Calculated properties

PBEsol+SOC predicts that CoNiCuIn (#47) has a net magnetization of 0.28 Bohr magnetons per atom.